{"compound": "silicon incorporated on the aluminum sublattice at the Σ5 (210) symmetric tilt grain boundary about [001] in CsCl-type NiAl", "system": "1.36 at/nm² of solute", "method": "RPBE", "remark": "not checked against measurements", "E_seg at the most stable site vs. the same site type in bulk NiAl (negative if bound) [eV]": -0.24}